{"compound": "B6TeO12(11-20) surface", "space_group": "P6", "method": "r²SCAN", "IP [eV]": 7.4}
{"compound": "TiGeO4", "space_group": "Cmmm", "method": "GLLB-SC", "theoretical minimum direct gap minus fundamental gap from GLLB-SC [eV]": 0.00}
{"compound": "MgCdSn2P4 (magnesium cadmium tin phosphide)", "space_group": "I-4", "system": "temperature: 300", "method": "HSE06", "c-axis lattice thermal conductivity at 300 K from the Boltzmann transport equation with HSE06 [W/m·K]": 17.10}
{"compound": "BaI2 (barium diiodide)", "space_group": "Pa-3", "system": "(221) slab", "method": "r²SCAN", "remark": "perhaps lowered by a distortion", "E_surf [J/m²]": 0.2}
{"compound": "Sr3In4Ga2As6 (strontium indium gallium arsenide)", "space_group": "P63mc", "method": "r²SCAN", "volume per atom [Å³/atom]": 27}
{"compound": "HfSb", "space_group": "P213", "method": "r²SCAN", "E_form [eV atom⁻¹]": -0.6}
{"compound": "FeAlV2O8", "space_group": "P-1", "method": "r2SCAN+U", "remark": "without LO-TO splitting", "highest optical phonon frequency at Γ [cm-1]": 950}
{"compound": "chalcopyrite silver aluminum diselenide", "space_group": "I-42d", "method": "r2SCAN+rVV10", "modulus of rigidity (G) [GPa]": 16, "E [GPa]": 44}
{"compound": "LaLu3Te6 (lanthanum lutetium telluride)", "space_group": "C2/m", "method": "HSE06", "magnetic moment [Bohr magnetons per atom]": 0.0}
{"compound": "Al2GeS", "space_group": "I-42d", "method": "Boltzmann equation in r2SCAN", "proportion of κ_L due to wave-like phonon tunnelling at 300 K (Boltzmann equation, r2SCAN) [%]": 1.50, "κ_L anisotropy (max/min) at 300 K from the r²SCAN phonon BTE": 1.06, "minimum principal component of κ_ph(300 K) from the BTE at the r²SCAN level [W/m·K]": 16.35, "mean phonon Γ/ω at 300 K (r2SCAN BTE) [%]": 0.71, "average κ_L (r2SCAN, 300 K) [W/m·K]": 16.7}
{"compound": "orthorhombic cadmium diphosphide", "expt.": "density 4.19 g/cm³ (α, single crystal, directly measured density)", "method": "r²SCAN", "ρ [g cm⁻³]": 4.13, "formation energy ΔE_cp relative to the most competing phases [meV per atom]": -45, "cohesive energy of the solid [eV atom⁻¹]": 2.82}
{"compound": "TiRu2O6 (titanium ruthenium oxide)", "space_group": "P21212", "method": "r²SCAN", "bulk modulus K [GPa]": 238}
{"compound": "Lu2Mo4O15 (lutetium molybdenum oxide)", "space_group": "P21/c", "method": "HSE06", "theoretical bandgap [eV]": 4.9}
{"compound": "Li2Cd3Te4 (lithium cadmium telluride)", "space_group": "P-43m", "method": "r2SCAN+rVV10", "remark": "without LO-TO splitting", "highest optical phonon frequency at Γ [cm-1]": 292}
{"compound": "Ge5Si3S16", "space_group": "P1", "method": "r2SCAN+rVV10", "lowest zone-center optical phonon frequency [cm-1]": 12, "ω_max(Γ) with LO–TO splitting [cm-1]": 585, "maximum principal static relative permittivity": 6.8}
{"compound": "Ni5Si3 (nickel silicide)", "space_group": "C2/c", "system": "(33-1) slab, spin-restricted", "method": "r²SCAN", "WF [eV]": 5.0}